Calculated properties

Task: estimate the GGA-PBE result for GaAlAsSb (P3m1) (-0.8% biaxial strain in the (0001) plane).
Answer: perpendicular strain ε_⊥ along the (0001) normal 0.322 %